Simulation summary

Zr6IrPd in I4/mmm was studied in r2SCAN+SOC, where its volume equals 20.5 Å³/atom.

CaF$_{6}$NaRb$_{2}$ in Fm$\bar{3}$m, #225 (at 9 GPa) was studied in DFT (r2SCAN), where its volume equals 14.8 Å³/atom.